formula & system & theory & remark & result \\
\hline
ZrO$_2$ (polar orthorhombic Pca2₁) doped with Yb on 6.25% of the cation sublattice and charge-balanced by vacancies on 1.56% of O sites & σ = 0, single SQS configuration, Zr$_{30}$Yb$_2$O$_{63}$ & LDA & not checked against measurements; 4f levels left out & calculated band-gap energy (counting any defect levels) 3.31 eV \\
rutile TiO2 & (110) film at +0.5% biaxial strain, space group Imma & HSE06 on r2SCAN+rVV10 geometries & not checked against measurements; its symmetry isn't settled & calculated band-gap energy 3.41 eV \\
monolayer of SnSe isostructural with SnS & biaxially strained by +2%, initialized in a polar state and then relaxed & PBEsol & not checked against measurements & calculated band-gap energy 0.83 eV \\
monoclinic (P21/c) ZrO2 with N on 3.12% of the anion sites and compensating vacancies on 1.56% of the O sites & clamped to the polar phase's (111) plane at +2% biaxial strain, in its own lowest orientation, Zr32O61N2 cell & HSE06 on r2SCAN+rVV10 geometries & not checked against measurements & calculated band-gap energy (counting any defect levels) 4.61 eV \\
monoclinic (P21/c) ZrO2 with La on 6.25% of the cation sites, Ge on 3.12% of the cation sites and compensating vacancies on 1.56% of the O sites & stress-free, one quasi-random Zr29La2GeO63 cell & HSE06 & not checked against measurements & calculated band-gap energy (counting any defect levels) 5.33 eV \\
Sc/Ta co-doped orthorhombic Pbcn HfO$_2$ with 12.5% Sc and 12.5% Ta on the cation sites & σ = 0, single SQS configuration, Hf$_{24}$Sc$_4$Ta$_4$O$_{64}$ & HSE06 on r2SCAN+rVV10 geometries & not checked against measurements & calculated band-gap energy (counting any defect levels) 5.78 eV \\
HfO$_2$ with the antipolar Pbca structure & in-plane cell vectors of the polar phase's (001) plane scaled by +1% biaxial strain, own orientation of lowest energy & PBEsol & not checked against measurements & calculated band-gap energy 4.26 eV \\
AlN in the layered hexagonal phase constrained flat, with anion-site O at 6.25% and compensating cation vacancies at 2.08% of cation sites & no external stress, supercell composition Al$_{47}$N$_{45}$O$_3$ & HSE06 on r2SCAN+rVV10 geometries & this method missed its lab check & calculated band-gap energy (counting any defect levels) 4.77 eV \\